r2SCAN+rVV10 gives ScSe₈Sr₃Y₃ (R3̄m) a compression modulus of 58 GPa.
r2SCAN meta-GGA predicts that full-Heusler AlRu₂Ti has a compression modulus of 226 GPa.
r2SCAN meta-GGA gives Zr4GeC2S (P-6m2) a compression modulus of 160 GPa.
r2SCAN meta-GGA predicts that Y2Pt4SnGe3 (P-4m2) has a compression modulus of 122 GPa.
r2SCAN meta-GGA predicts that GdPdP (P63/mmc) has a compression modulus of 120 GPa.
r2SCAN meta-GGA predicts that famatinite Cu3SbS4 (I-42m) has a compression modulus of 77 GPa.
r2SCAN+rVV10 predicts that O₁₄P₄Sn₃ (P1̄) has a compression modulus of 47 GPa.
r2SCAN meta-GGA gives LaAuZnGa2 (I-4m2) a compression modulus of 91 GPa.